First-principles data

Crystal, Theory, Remark, Result
YAs on GaN(0001), r2SCAN with HSE06 band edges, this method failed its lab check, n-type SBH -0.08 eV; p-type SBH 3.23 eV
tetragonal CrO2(100)/monoclinic SrBi2O4(100), r2SCAN+rVV10 with HSE06 band edges, this method failed a lab check: a barrier's change between two metals on one substrate, n-type SBH 2.90 eV; p-type SBH 0.63 eV
LaPt2 on a GaN(0001) substrate, r2SCAN with HSE06 band edges, this method failed its lab check, n-type SBH 1.10 eV; p-type SBH 2.05 eV
Co(0001)/MgF2(110), r2SCAN+rVV10 with HSE06 band edges, -, n-type SBH 3.05 eV